A (1 1 0) slab of mercury sulfide (HgS) (space group C2/c, No. 15) was studied in r2SCAN, where its E_surf equals 0.2 J/m2. Within PBEsol, Zr3Zn (space group Pm-3m) is found to have a mass per unit volume of 7.14 g/cm3, an energy relative to competing phases of -5 meV atom⁻¹ and a density of states at the Fermi level of 0.77 per eV per atom. GeSi (space group P-3m1, No. 164) was studied in HSE06, where its calculated lowest direct bandgap equals 0.74 eV, its calculated band-gap energy (incl. SOC) equals 0.65 eV, its mass per unit volume equals 3.91 g/cm3 and its energy relative to competing phases equals 30 meV atom⁻¹. In experiments on Si0.5Ge0.5 (alloy, amorphous), the optical gap is 1.45 eV (film, hydrogenated a-Si,Ge:H, about 50 at.% Ge, glow discharge, Tauc plot). Within r2SCAN+rVV10, Hg3CdAu8O16 (space group P-4, No. 81) is found to have a mass per unit volume of 11.73 g/cm3 and a cohesive energy of the solid of 3.26 eV per atom. Within r2SCAN, LiIn2Pb (space group P4/mmm, No. 123) is found to have a mass per unit volume of 7.48 g/cm3, a cohesive energy of the solid of 2.47 eV per atom and a density of states at the Fermi level of 0.344 per eV per atom. Within r2SCAN, K2Ag2Au (space group Immm, No. 71) is found to have a bulk modulus B of 29 GPa. Within r2SCAN+rVV10, Cd3Zn5Br16 (space group C2, No. 5) is found to have an E_f of -1.0 eV per atom. Within r2SCAN+rVV10, a (0 0 1) slab of Zr2Co2SnTe (space group Pmc21, No. 26) is found to have an E_surf of 1.6 J/m2. Within r2SCAN+rVV10, ScSbSe3 (space group I4/m, No. 87) is found to have a mass per unit volume of 4.35 g/cm3, an energy relative to competing phases of 56 meV atom⁻¹ and a cohesive energy of the solid of 4.08 eV per atom. CaNi4Sn2 (space group I4/mcm, No. 140) was studied in r2SCAN, where its volume equals 16 Å^3/atom. Within r2SCAN, Ac2MnO4 (space group P42/ncm) is found to have an E_f of -3.1 eV per atom. La4Ti2W7O27 (space group Cmmm, No. 65) was studied in r2SCAN, where its G equals 104 GPa and its modulus of elasticity in tension equals 271 GPa.